Relaxed structures from a DFT study of these cases:
- HfCl4 adsorbed on a full inhibitor layer of butanethiol (bound by BuSH + OH* → C4H9S* + H2O; 5.8 per nm²) on hydroxylated hexagonal La2O3(0001), with 10.0 OH per nm²
- the reaction O-H* + HfCl4 → O-HfCl3* + HCl at a full inhibitor layer of butanethiol (bound by BuSH + OH* → C4H9S* + H2O; 5.8 per nm²) on hydroxylated hexagonal La2O3(0001), with 10.0 OH per nm²
- the reaction HfCl4 → HfCl3* + Cl* at a full inhibitor layer of butanethiol (bound by BuSH + OH* → C4H9S* + H2O; 5.8 per nm²) on hydroxylated hexagonal La2O3(0001), with 10.0 OH per nm²
- the reaction [C4H9S]* + HfCl4 → Cl* + [C4H9S]HfCl3 at a full inhibitor layer of butanethiol (bound by BuSH + OH* → C4H9S* + H2O; 5.8 per nm²) on hydroxylated hexagonal La2O3(0001), with 10.0 OH per nm²
- HfCl4 adsorbed on a full inhibitor layer of butanethiol (bound by BuSH + OH* → C4H9S* + H2O; 5.8 per nm²), less one molecule per cell, on hydroxylated hexagonal La2O3(0001), with 10.0 OH per nm²
- the reaction HfCl4 → HfCl3* + Cl* at a full inhibitor layer of butanethiol (bound by BuSH + OH* → C4H9S* + H2O; 5.8 per nm²), less one molecule per cell, on hydroxylated hexagonal La2O3(0001), with 10.0 OH per nm²
- the reaction O-H* + HfCl4 → O-HfCl3* + HCl at a full inhibitor layer of butanethiol (bound by BuSH + OH* → C4H9S* + H2O; 5.8 per nm²), less one molecule per cell, on hydroxylated hexagonal La2O3(0001), with 10.0 OH per nm²
- the reaction [C4H9S]* + HfCl4 → Cl* + [C4H9S]HfCl3 at a full inhibitor layer of butanethiol (bound by BuSH + OH* → C4H9S* + H2O; 5.8 per nm²), less one molecule per cell, on hydroxylated hexagonal La2O3(0001), with 10.0 OH per nm²

They can include metastable forms and reference structures, such as a clean host or a free molecule. Learned potentials proposed many of the starting structures, and made any amorphous part.

A slab (C24Cl4H60HfLa36O54S6), relaxed in r2SCAN+rVV10 with the first 45 atoms held:
185
Lattice="11.7859 0 0 -5.893 10.2069 0 0 0 35" pbc="T T F"
O 1.963 1.134 6
O 5.891 1.134 6
O 9.82 1.134 6
O -0.001 4.536 6
O 3.927 4.536 6
O 7.856 4.536 6
O -1.966 7.938 6
O 1.963 7.938 6
O 5.891 7.938 6
La -0.001 2.267 6.603
La 3.928 2.267 6.603
La 7.856 2.267 6.603
La -1.965 5.67 6.603
La 1.963 5.67 6.603
La 5.892 5.67 6.603
La -3.93 9.072 6.603
La -0.001 9.072 6.603
La 3.928 9.072 6.603
O 3.926 0 8.106
O 7.855 0 8.106
O 11.784 0 8.106
O 1.962 3.402 8.106
O 5.891 3.402 8.106
O 9.82 3.402 8.106
O -0.002 6.805 8.106
O 3.926 6.805 8.106
O 7.855 6.805 8.106
La 1.96 1.131 9.585
La 5.888 1.131 9.585
La 9.817 1.131 9.585
La -0.005 4.533 9.585
La 3.924 4.533 9.585
La 7.853 4.533 9.585
La -1.969 7.936 9.585
La 1.96 7.936 9.585
La 5.888 7.936 9.585
O -0.004 2.265 10.241
O 3.924 2.265 10.241
O 7.853 2.265 10.241
O -1.968 5.668 10.241
O 1.96 5.668 10.241
O 5.889 5.668 10.241
O -3.933 9.07 10.241
O -0.004 9.07 10.241
O 3.924 9.07 10.241
O 1.909 1.178 12.006
O 9.872 1.154 12.029
O 5.883 7.918 11.968
O 5.885 1.047 12.071
O 3.969 4.579 12.058
O 7.799 4.566 12.057
O -1.913 7.886 12.128
O 1.933 7.906 12.138
O -0.011 4.573 12.292
La 3.88 2.25 12.669
La 7.89 2.232 12.684
La -2.072 5.631 12.744
La 5.884 5.753 12.714
La -3.98 9.115 12.72
La 0.001 9.057 12.652
La -0.006 2.211 12.803
La 2.052 5.635 12.764
La 3.997 9.101 12.768
O 5.881 2.955 14.071
O 5.985 9.987 14.079
O 2.449 3.312 14.3
O 4.032 7.13 14.286
O -4.013 7.156 14.281
O 3.671 0.173 14.352
O 8.085 0.227 14.446
O 9.2 3.263 14.382
H 5.884 3.773 14.635
O -1.708 5.866 15.139
O 0.012 8.673 15.082
O 1.696 5.898 15.193
O -0.078 2.421 15.277
O 5.88 5.226 15.289
La 5.869 0.879 15.468
La 5.937 7.761 15.709
La 1.906 1.336 15.783
La 3.712 4.673 15.847
La -2.116 8.023 15.796
La 8.067 4.648 15.858
La 2.08 8.029 15.91
La 9.752 1.383 15.969
La -0.01 4.614 16.039
O 4.174 2.298 16.427
O 4.102 9.235 16.371
O 7.496 2.317 16.606
O -3.968 9.287 16.582
H 4.273 9.264 17.329
H 4.172 2.32 17.395
H -4.384 9.461 17.446
H 7.378 2.355 17.565
S -0.058 7.154 17.745
H -0.254 9.169 17.731
O -0.353 10.169 17.733
S 1.986 3.506 17.93
S 7.809 6.561 17.919
S 4.023 6.825 17.943
S -1.82 3.681 18.029
Cl -0.009 0.652 18.139
H 3.997 4.659 18.975
H 5.593 5.427 19.049
S 2.35 10.073 18.955
H 6.177 7.828 19.144
H -4.046 8.65 19.109
Cl 5.696 2.72 19.222
C 4.523 5.589 19.198
C 7.256 7.684 19.254
H 8.094 4.234 19.413
H -0.292 5.531 19.439
C -0.36 6.616 19.453
H 8.589 2.536 19.61
C 8.946 3.567 19.558
Hf 5.957 0.446 19.699
H 0.364 3.408 19.659
C 1.445 3.547 19.672
H -1.395 6.879 19.674
H 4.123 8.825 19.876
H 1.668 4.552 20.042
H 1.788 1.504 20.225
H 1.62 6.983 20.17
Cl -1.949 9.566 20.325
H 3.201 2.531 20.377
C 3.371 9.454 20.353
C 2.119 2.499 20.537
C 0.591 7.189 20.475
H 0.513 8.286 20.5
C 4.256 5.983 20.644
C 7.594 7.181 20.645
H -3.112 7.036 20.732
C -2.117 3.935 20.842
H -1.746 4.957 20.774
H 3.185 6.132 20.801
H 7.134 6.203 20.812
H 10.903 0.532 20.901
H 4.732 6.943 20.859
H 2.713 8.799 20.924
H -1.246 3.286 20.984
C 9.906 0.275 21.276
H 9.323 1.196 21.285
H 5.819 4.723 21.426
H -4.375 9.182 21.417
H 4.246 3.987 21.458
C 4.765 4.933 21.629
C -4.66 8.167 21.712
H 6.034 8.165 21.746
H 7.844 4.4 21.888
H 0.411 5.574 21.88
C 0.291 6.664 21.873
Cl 6.59 0.75 21.987
C 1.82 2.724 22.017
C 8.762 3.83 22.066
H -0.766 6.853 22.094
H 0.745 2.605 22.195
H 8.442 2.796 22.212
H 2.057 3.763 22.278
H 2.402 0.74 22.682
H 2.218 7.18 22.733
H 4.455 8.907 22.692
C 4.084 9.938 22.704
H 3.686 1.932 22.789
C 2.61 1.786 22.919
C 1.155 7.3 22.952
H 0.953 8.369 23.03
C 4.596 5.353 23.082
C -4.093 7.852 23.087
H -3.006 7.97 23.09
H 3.066 9.884 23.1
H 0.1 0.586 23.267
C -2.342 4.351 23.325
H -2.149 5.423 23.251
H 3.541 5.445 23.349
H 5.07 6.319 23.275
H 7.468 6.823 23.382
H -1.38 3.858 23.486
C 10.851 0.574 23.617
H 10.498 1.608 23.645
H 5.043 4.62 23.757
H 0.965 6.848 23.928
H -4.502 8.517 23.851
H 2.371 1.948 23.972
H 8.829 4.183 24.211
H 10.847 0.194 24.64

A slab (C24H60La36O54S6), relaxed in r2SCAN+rVV10 with the first 45 atoms held:
180
Lattice="11.7859 0 0 -5.893 10.2069 0 0 0 32.5" pbc="T T F"
O 1.963 1.134 6
O 5.891 1.134 6
O 9.82 1.134 6
O -0.001 4.536 6
O 3.927 4.536 6
O 7.856 4.536 6
O -1.966 7.938 6
O 1.963 7.938 6
O 5.891 7.938 6
La -0.001 2.267 6.603
La 3.928 2.267 6.603
La 7.856 2.267 6.603
La -1.965 5.67 6.603
La 1.963 5.67 6.603
La 5.892 5.67 6.603
La -3.93 9.072 6.603
La -0.001 9.072 6.603
La 3.928 9.072 6.603
O 3.926 0 8.106
O 7.855 0 8.106
O 11.784 0 8.106
O 1.962 3.402 8.106
O 5.891 3.402 8.106
O 9.82 3.402 8.106
O -0.002 6.805 8.106
O 3.926 6.805 8.106
O 7.855 6.805 8.106
La 1.96 1.131 9.585
La 5.888 1.131 9.585
La 9.817 1.131 9.585
La -0.005 4.533 9.585
La 3.924 4.533 9.585
La 7.853 4.533 9.585
La -1.969 7.936 9.585
La 1.96 7.936 9.585
La 5.888 7.936 9.585
O -0.004 2.265 10.241
O 3.924 2.265 10.241
O 7.853 2.265 10.241
O -1.968 5.668 10.241
O 1.96 5.668 10.241
O 5.889 5.668 10.241
O -3.933 9.07 10.241
O -0.004 9.07 10.241
O 3.924 9.07 10.241
O 5.896 1.061 12.021
O 1.895 1.178 12.028
O 9.87 1.163 12.032
O 5.883 7.903 11.959
O 3.966 4.59 12.074
O 7.807 4.567 12.082
O -1.916 7.909 12.116
O 1.915 7.893 12.12
O 0.001 4.555 12.312
La 3.899 2.245 12.665
La 7.881 2.232 12.683
La -2.047 5.655 12.745
La 5.895 5.748 12.708
La -3.993 9.107 12.717
La 0.004 9.084 12.658
La 3.978 9.094 12.739
La -0.015 2.195 12.845
La 2.04 5.643 12.774
O 5.894 9.925 14.047
O 5.872 2.866 14.096
O 2.489 3.308 14.327
O 9.321 3.27 14.333
O -3.999 7.173 14.274
O 3.974 7.181 14.342
O 3.689 0.239 14.353
O 8.118 0.185 14.421
H 5.893 3.671 14.665
O 0.033 8.675 15.039
O -1.673 5.898 15.13
O 5.909 5.234 15.236
O 1.665 5.896 15.23
O 0.004 2.284 15.443
La 5.844 0.844 15.659
La 5.922 7.798 15.677
La 2.113 1.394 15.818
La 3.724 4.742 15.831
La 8.113 4.715 15.787
La -2.087 8.105 15.849
La 9.688 1.334 15.859
La 2.077 8.074 15.921
La -0.03 4.573 16.038
O 4.308 2.496 16.538
O 7.458 2.51 16.466
O 4.222 9.281 16.617
O -4.305 9.408 16.644
O -1.668 10.048 17.296
H 7.486 2.356 17.423
H 4.244 2.326 17.486
H 4.166 9.222 17.58
H -4.01 9.334 17.558
S -0.032 7.006 17.758
S 7.947 6.603 17.883
S -1.766 3.364 18.047
S 1.901 3.647 18.038
S 4.209 6.735 18.001
H -1.048 9.901 18.023
S 7.542 0.185 18.078
H 4.589 4.331 18.24
H 0.683 1.579 18.367
H 2.437 1.337 18.652
C 1.587 2.022 18.814
C 4.854 5.232 18.812
H 5.943 5.308 18.783
H 1.988 8.293 19.23
H 8.166 2.511 19.313
H 8.228 4.291 19.347
H 6.715 8.118 19.287
C 8.825 3.379 19.429
C -4.103 7.613 19.385
H -3.313 8.372 19.421
H -1.521 6.465 19.504
C -0.542 6.95 19.503
C 1.952 9.338 19.543
H 4.084 9.558 19.571
H -0.676 7.98 19.853
H 0.456 5.154 20.086
H 4.443 2.862 20.184
H 3.266 5.009 20.244
C 4.361 5.007 20.23
H 1.094 9.455 20.208
C 1.358 2.182 20.309
H 1.433 6.585 20.285
C 3.242 9.711 20.257
C 0.416 6.199 20.408
H 9.125 0.57 20.504
H 0.54 2.892 20.454
H 0.1 0.463 20.592
H 5.969 3.617 20.584
H 6.89 6.055 20.63
H -3.152 6.21 20.713
C 7.704 6.785 20.661
H 1.814 0.132 20.776
H 10.165 2.429 20.81
H 2.248 2.634 20.758
C 9.514 3.31 20.782
C 4.89 3.679 20.766
H -1.614 4.177 20.903
H 4.695 5.834 20.868
C 1.034 0.867 21.003
H 3.394 7.822 21.273
C 3.478 8.886 21.522
H 7.848 2.388 21.784
H 6.659 8.248 21.835
C 8.516 3.246 21.933
H 7.877 4.134 21.911
C 0.011 6.295 21.875
C -4.216 7.645 21.911
H 4.51 9.042 21.855
H -1.016 5.931 22.001
H -3.381 8.354 21.954
C 4.611 3.478 22.248
H -0.007 7.347 22.181
H 1.488 9.073 22.392
C 0.912 1.039 22.511
H 3.54 3.532 22.461
H 0.952 4.449 22.513
H 4.977 2.51 22.599
H 1.977 5.873 22.68
C 2.532 9.239 22.664
H 0.152 1.785 22.754
H 5.099 4.253 22.844
C 0.95 5.509 22.781
H 8.53 0.084 22.943
H 1.857 1.383 22.939
H 0.639 0.107 23.009
H 6.695 6.118 23.176
C 7.536 6.816 23.187
C 9.198 3.137 23.289
H -3.335 6.229 23.298
H 9.778 2.214 23.362
H -1.897 3.97 23.449
H 2.737 8.637 23.551
H 0.667 5.59 23.832
H 8.474 3.141 24.106
H 7.435 7.447 24.072

A slab (C24H60La36O54S6), relaxed in r2SCAN+rVV10 with the first 45 atoms held:
180
Lattice="11.7859 0 0 -5.893 10.2069 0 0 0 32.5" pbc="T T F"
O 1.963 1.134 6
O 5.891 1.134 6
O 9.82 1.134 6
O -0.001 4.536 6
O 3.927 4.536 6
O 7.856 4.536 6
O -1.966 7.938 6
O 1.963 7.938 6
O 5.891 7.938 6
La -0.001 2.267 6.603
La 3.928 2.267 6.603
La 7.856 2.267 6.603
La -1.965 5.67 6.603
La 1.963 5.67 6.603
La 5.892 5.67 6.603
La -3.93 9.072 6.603
La -0.001 9.072 6.603
La 3.928 9.072 6.603
O 3.926 0 8.106
O 7.855 0 8.106
O 11.784 0 8.106
O 1.962 3.402 8.106
O 5.891 3.402 8.106
O 9.82 3.402 8.106
O -0.002 6.805 8.106
O 3.926 6.805 8.106
O 7.855 6.805 8.106
La 1.96 1.131 9.585
La 5.888 1.131 9.585
La 9.817 1.131 9.585
La -0.005 4.533 9.585
La 3.924 4.533 9.585
La 7.853 4.533 9.585
La -1.969 7.936 9.585
La 1.96 7.936 9.585
La 5.888 7.936 9.585
O -0.004 2.265 10.241
O 3.924 2.265 10.241
O 7.853 2.265 10.241
O -1.968 5.668 10.241
O 1.96 5.668 10.241
O 5.889 5.668 10.241
O -3.933 9.07 10.241
O -0.004 9.07 10.241
O 3.924 9.07 10.241
O 5.881 1.062 12.012
O 1.891 1.171 12.033
O 9.874 1.156 12.042
O 5.891 7.906 11.964
O 3.959 4.598 12.084
O 7.804 4.568 12.069
O -1.901 7.892 12.115
O 1.928 7.903 12.129
O -0.004 4.559 12.264
La 3.89 2.249 12.661
La 7.864 2.226 12.679
La 5.897 5.748 12.702
La -3.964 9.091 12.711
La 0.002 9.09 12.667
La 3.989 9.091 12.746
La -0.016 2.227 12.816
La -2.048 5.643 12.752
La 2.025 5.646 12.775
O 5.845 2.86 14.092
O 5.984 9.883 14.112
O 3.714 0.194 14.311
O 2.419 3.331 14.295
O 9.236 3.273 14.324
O -3.947 7.135 14.289
O 3.987 7.199 14.346
O 8.122 0.181 14.425
H 5.901 3.663 14.659
O 0.047 8.665 15.05
O 5.894 5.242 15.214
O -1.59 5.833 15.153
O 1.692 5.902 15.252
O -0.071 2.31 15.362
La 5.793 0.846 15.685
La 2.007 1.305 15.701
La 5.95 7.82 15.685
La 3.743 4.743 15.789
La 8.118 4.735 15.777
La 9.635 1.362 15.867
La -2.045 8.049 15.861
La 2.1 8.09 15.922
La 0.051 4.548 16.118
O 4.192 2.48 16.474
O 7.394 2.535 16.471
O 4.251 9.314 16.625
O -4.265 9.385 16.692
O -1.643 9.985 17.291
H 3.968 2.294 17.401
H 7.407 2.393 17.43
H 4.184 9.249 17.587
H -3.838 9.411 17.557
S 0.024 6.981 17.801
S 7.918 6.6 17.894
S -1.85 3.486 18.004
S 4.168 6.717 17.956
H -1.047 9.88 18.044
S 7.569 0.2 18.074
S 1.918 3.038 18.146
H 4.415 4.294 18.272
H 5.862 5.217 18.692
C 4.771 5.204 18.779
H 0.355 1.511 19.158
H 6.606 8.108 19.227
H 2.15 8.308 19.192
H 8.101 2.593 19.273
C 8.77 3.45 19.412
H 8.186 4.372 19.373
C -4.192 7.654 19.353
H -3.441 8.452 19.372
C 0.939 2.357 19.533
H -1.472 6.322 19.502
C -0.535 6.885 19.529
C 1.98 9.334 19.526
H 4.075 9.755 19.743
H 0.222 3.114 19.842
H -0.763 7.898 19.878
H 0.623 5.184 20.109
H 1.066 9.338 20.121
C 4.354 5.069 20.233
H 4.551 2.936 20.349
H 3.262 5.024 20.298
H 2.573 1.226 20.371
H 1.434 6.706 20.385
C 3.163 9.818 20.351
C 0.461 6.211 20.456
H 8.919 0.67 20.592
H 6.047 3.802 20.616
H 6.895 6.083 20.641
C 1.81 1.941 20.704
H 10.086 2.405 20.746
C 9.48 3.316 20.748
C 7.648 6.876 20.658
C 4.976 3.817 20.844
H 4.672 5.961 20.787
H -3.166 6.381 20.751
H -1.605 4.148 20.874
H 2.351 2.818 21.073
H 3.471 7.959 21.39
H 0.504 0.416 21.475
C 3.368 9.021 21.639
C 0.986 1.333 21.835
H 7.781 2.469 21.764
H 6.421 8.216 21.81
H -3.659 8.619 21.815
C 8.509 3.275 21.922
C -0.002 6.213 21.909
C -4.362 7.78 21.864
H 7.93 4.204 21.951
H -0.992 5.748 21.985
H 0.173 2.019 22.1
H 4.318 9.329 22.088
H -0.136 7.247 22.248
C 4.776 3.726 22.349
H 1.288 8.892 22.272
H 1.078 4.441 22.527
H 3.718 3.788 22.613
C 2.254 9.219 22.661
H 2.682 0.413 22.834
H 5.167 2.789 22.753
C 0.978 5.49 22.822
H 1.971 5.943 22.76
H 8.052 0.067 22.935
H 5.286 4.547 22.86
C 1.82 1.039 23.075
C 7.599 7.043 23.184
H 9.763 2.124 23.266
C 9.22 3.073 23.253
H 6.897 6.209 23.267
H -3.178 6.631 23.271
H -1.839 3.869 23.435
H 2.202 1.963 23.514
H 2.446 8.651 23.573
H 1.236 0.522 23.84
H 0.66 5.516 23.866
H -4.353 7.704 24.036
H 8.517 3.066 24.088

A slab (C24Cl3H59HfLa36O54S6), relaxed in r2SCAN+rVV10 with the first 45 atoms held:
183
Lattice="11.7859 0 0 -5.893 10.2069 0 0 0 35" pbc="T T F"
O 1.963 1.134 6
O 5.891 1.134 6
O 9.82 1.134 6
O -0.001 4.536 6
O 3.927 4.536 6
O 7.856 4.536 6
O -1.966 7.938 6
O 1.963 7.938 6
O 5.891 7.938 6
La -0.001 2.267 6.603
La 3.928 2.267 6.603
La 7.856 2.267 6.603
La -1.965 5.67 6.603
La 1.963 5.67 6.603
La 5.892 5.67 6.603
La -3.93 9.072 6.603
La -0.001 9.072 6.603
La 3.928 9.072 6.603
O 3.926 0 8.106
O 7.855 0 8.106
O 11.784 0 8.106
O 1.962 3.402 8.106
O 5.891 3.402 8.106
O 9.82 3.402 8.106
O -0.002 6.805 8.106
O 3.926 6.805 8.106
O 7.855 6.805 8.106
La 1.96 1.131 9.585
La 5.888 1.131 9.585
La 9.817 1.131 9.585
La -0.005 4.533 9.585
La 3.924 4.533 9.585
La 7.853 4.533 9.585
La -1.969 7.936 9.585
La 1.96 7.936 9.585
La 5.888 7.936 9.585
O -0.004 2.265 10.241
O 3.924 2.265 10.241
O 7.853 2.265 10.241
O -1.968 5.668 10.241
O 1.96 5.668 10.241
O 5.889 5.668 10.241
O -3.933 9.07 10.241
O -0.004 9.07 10.241
O 3.924 9.07 10.241
O 5.882 1.055 12.047
O 1.896 1.166 12.025
O 5.884 7.906 11.962
O 9.88 1.146 12.053
O 3.959 4.594 12.068
O 7.805 4.573 12.059
O -1.905 7.888 12.09
O 1.944 7.914 12.124
O -0.022 4.574 12.297
La 7.878 2.243 12.669
La 3.877 2.263 12.657
La 5.893 5.744 12.723
La -3.953 9.075 12.726
La -0.001 9.064 12.653
La -0.002 2.238 12.796
La 2.033 5.644 12.772
La -2.075 5.663 12.777
La 4.005 9.079 12.759
O 5.872 2.941 14.036
O 6.05 9.845 14.153
O 3.699 0.194 14.32
O 2.354 3.332 14.252
O 9.229 3.294 14.346
O -4.003 7.111 14.273
O 8.08 0.218 14.447
O 4 7.193 14.352
H 5.862 3.726 14.639
O 0.035 8.644 15.03
O -1.674 5.899 15.181
O 1.673 5.909 15.204
O -0.112 2.271 15.311
O 5.847 5.234 15.265
La 5.818 0.864 15.51
La 1.957 1.292 15.675
La 5.982 7.813 15.711
La 3.686 4.735 15.849
La 8.063 4.719 15.818
La 9.619 1.381 15.885
La 2.086 8.064 15.932
La -0.005 4.531 15.99
La -1.976 8.065 16.028
O 4.138 2.412 16.331
O 7.383 2.446 16.525
O 4.234 9.329 16.539
O -4.093 9.375 16.762
H 4.086 2.374 17.301
O -1.037 10 17.424
H 7.289 2.399 17.487
H 4.198 9.088 17.478
H -3.947 9.417 17.719
S 0.105 6.84 17.762
S 1.929 3.253 17.964
S -1.838 3.494 17.96
S 7.887 6.532 17.957
S 4.056 6.809 17.962
S 1.806 10.053 18.437
H 10.706 0.067 18.782
H 3.787 4.725 19.138
Hf 5.286 0.235 19.236
H 7.997 4.114 19.213
H 5.45 5.311 19.184
H 8.312 2.372 19.301
Cl 5.456 2.582 19.254
C 4.405 5.607 19.309
C 8.775 3.361 19.362
H -4.371 8.424 19.362
H -1.314 6.116 19.485
C -0.547 6.894 19.451
H 6.205 7.168 19.504
C 7.274 7.352 19.474
H 0.517 2.219 19.562
C 1.055 3.169 19.577
H 0.308 3.961 19.595
H -1.086 7.843 19.61
C 10.198 0.194 19.746
H 3.147 8.578 19.732
C 2.985 9.655 19.791
Cl 2.957 0.056 19.894
H 10.024 1.262 19.851
H 1.059 5.789 20.309
C 0.491 6.695 20.534
H 1.202 7.526 20.516
H 2.824 2.564 20.633
H 5.503 8.873 20.626
C 9.421 3.542 20.725
C 4.175 6.141 20.718
C -3.832 6.875 20.747
H -2.757 7.034 20.674
H 2.451 9.877 20.712
H 0.297 0.254 20.76
H -1.447 2.952 20.799
C 1.977 3.236 20.779
H -2.062 4.585 20.846
H 4.58 7.152 20.814
C 5.248 9.91 20.839
H 2.387 4.244 20.876
H 7.802 5.796 20.853
H 3.104 6.234 20.911
Cl 0.083 9.93 21.509
H 5.904 5.2 21.565
H 8.192 2.087 21.731
H 4.468 4.218 21.663
H 7.542 3.704 21.777
C 4.83 5.245 21.769
H 0.713 1.917 21.911
C 8.477 3.139 21.854
C -0.148 6.594 21.916
H -4.061 8.648 21.941
H -0.791 5.709 21.955
C -4.343 7.592 21.995
H 6.353 7.564 22.016
C 1.25 2.858 22.068
H -0.796 7.46 22.072
H 0.486 3.609 22.299
C 4.694 10.017 22.253
H 3.863 9.328 22.42
H 10.222 0.819 22.458
H 1.514 5.64 22.913
H 2.945 1.92 23.031
C 0.882 6.523 23.029
H 1.528 7.405 23.016
H 5.467 9.787 22.99
C 2.202 2.694 23.245
C 9.104 3.355 23.225
C 4.601 5.729 23.195
H 10.02 2.769 23.338
H 4.965 6.75 23.336
C -3.81 6.972 23.279
H -2.718 6.979 23.299
H -2.414 4.403 23.374
H 3.541 5.73 23.45
H 7.646 5.935 23.375
H 2.742 3.619 23.455
H 5.116 5.09 23.915
H 8.422 3.066 24.027
H 0.41 6.466 24.012
H 1.669 2.408 24.154
H -4.163 7.515 24.157

A slab (C20ClH51La36O54S5), relaxed in r2SCAN+rVV10 with the first 45 atoms held:
167
Lattice="11.7859 0 0 -5.893 10.2069 0 0 0 35" pbc="T T F"
O 1.963 1.134 6
O 5.891 1.134 6
O 9.82 1.134 6
O -0.001 4.536 6
O 3.927 4.536 6
O 7.856 4.536 6
O -1.966 7.938 6
O 1.963 7.938 6
O 5.891 7.938 6
La -0.001 2.267 6.603
La 3.928 2.267 6.603
La 7.856 2.267 6.603
La -1.965 5.67 6.603
La 1.963 5.67 6.603
La 5.892 5.67 6.603
La -3.93 9.072 6.603
La -0.001 9.072 6.603
La 3.928 9.072 6.603
O 3.926 0 8.106
O 7.855 0 8.106
O 11.784 0 8.106
O 1.962 3.402 8.106
O 5.891 3.402 8.106
O 9.82 3.402 8.106
O -0.002 6.805 8.106
O 3.926 6.805 8.106
O 7.855 6.805 8.106
La 1.96 1.131 9.585
La 5.888 1.131 9.585
La 9.817 1.131 9.585
La -0.005 4.533 9.585
La 3.924 4.533 9.585
La 7.853 4.533 9.585
La -1.969 7.936 9.585
La 1.96 7.936 9.585
La 5.888 7.936 9.585
O -0.004 2.265 10.241
O 3.924 2.265 10.241
O 7.853 2.265 10.241
O -1.968 5.668 10.241
O 1.96 5.668 10.241
O 5.889 5.668 10.241
O -3.933 9.07 10.241
O -0.004 9.07 10.241
O 3.924 9.07 10.241
O 5.903 1.051 11.995
O 1.891 1.215 12.03
O 9.869 1.169 12.007
O 5.888 7.937 11.966
O 4.019 4.582 12.077
O 7.798 4.563 12.124
O 1.897 7.848 12.16
O -1.953 7.887 12.194
O -0.007 4.559 12.269
La 3.936 2.221 12.707
La 7.878 2.193 12.715
La 5.9 5.794 12.75
La -0.004 9.089 12.658
La 3.941 9.102 12.71
La -4.003 9.158 12.721
La -0.025 2.223 12.809
La -2.045 5.605 12.757
La 2.061 5.585 12.757
O 5.71 10.009 14.147
O 3.559 0.232 14.341
O 5.941 2.638 14.264
O 8.233 0.036 14.364
O 9.28 3.185 14.374
O 2.707 3.336 14.39
O 4.039 7.184 14.392
O -4.134 7.454 14.403
H 5.901 3.534 14.685
O -0.03 8.74 15.01
O 1.645 5.867 15.145
O 5.991 5.11 15.187
O -1.84 5.814 15.17
O 0.124 2.507 15.302
La -2.149 8.084 15.731
La 2.066 8.057 15.734
La 9.999 1.209 15.761
La 5.845 7.994 15.765
La 5.84 0.803 15.914
La 2.168 1.469 15.906
La 8.086 4.464 15.937
La 3.787 4.783 15.884
La -0.037 4.679 16.128
O 7.728 2.125 16.609
O 4.366 2.558 16.668
O 3.619 9.393 16.946
O -5.36 10.11 16.892
O -2.157 10.047 17.119
H 7.637 1.986 17.567
H 4.472 2.411 17.621
S 0.003 7.351 17.682
S -3.892 6.845 17.755
H 3.849 9.141 17.849
H -5.251 9.987 17.842
S 4.21 6.812 18.021
H -1.791 10.082 18.015
S -1.665 3.305 18.051
S 1.942 3.872 18.09
H 4.641 4.434 18.374
H 2.549 1.597 18.717
H 0.778 1.864 18.691
H 6.039 5.451 18.744
Cl 6.042 0.896 18.84
C 4.955 5.37 18.857
C 1.74 2.296 18.986
C -4.11 7.735 19.342
H -3.45 8.607 19.307
H 8.266 2.498 19.393
H 8.408 4.262 19.437
C -0.371 7.073 19.442
H 6.639 8.087 19.371
C 8.974 3.327 19.477
H -0.993 6.176 19.488
H -0.971 7.926 19.774
H 1.427 6.048 19.972
H 1.5 7.786 20.221
C 4.573 5.261 20.323
C 0.852 6.91 20.323
H 3.485 5.208 20.409
C 1.755 2.486 20.495
H 4.854 3.129 20.467
H -2.843 6.41 20.471
C -3.818 6.895 20.575
H 7.226 6.095 20.656
H 10.331 2.304 20.787
H 2.688 2.972 20.791
H 0.941 3.165 20.772
C 9.732 3.222 20.791
H 6.296 4.047 20.763
H 4.884 6.174 20.847
H 2.425 0.492 20.91
H 0.679 0.669 20.915
H -1.343 4.053 20.864
C 5.219 4.036 20.962
C 1.612 1.156 21.225
C 0.448 6.722 21.782
C -3.83 7.737 21.846
H -3.064 8.517 21.763
H 8.074 2.414 21.901
H -0.28 5.903 21.852
H 6.996 8.259 21.932
C 8.802 3.228 21.999
H 8.224 4.157 22.004
H -0.072 7.621 22.134
H 2.109 5.478 22.397
C 4.979 3.95 22.461
H 2.391 7.203 22.617
C 1.637 1.315 22.738
H 3.912 3.893 22.689
C 1.634 6.418 22.687
H 5.46 3.07 22.893
H 5.371 4.833 22.974
H -2.613 6.393 23.033
H 2.587 1.742 23.067
H 0.84 1.983 23.073
C -3.576 6.906 23.096
H 1.507 0.357 23.245
H 7.438 6.145 23.226
C 9.563 3.095 23.311
H 10.099 2.144 23.357
H -1.485 3.895 23.417
H 1.334 6.332 23.734
H -3.564 7.527 23.994
H 8.894 3.144 24.171
